1. Zn diffusion along the Σ11 (113)[1-10] symmetric tilt grain boundary in fcc Ir: RPBE (remark: the same calculation in r2SCAN missed its lab check) energy barrier for migration along [1-10] of the pair formed by Zn on an Ir site and an Ir vacancy 1.37 eV, energy barrier for migration along [33-2] of the pair formed by Zn on an Ir site and an Ir vacancy 2.33 eV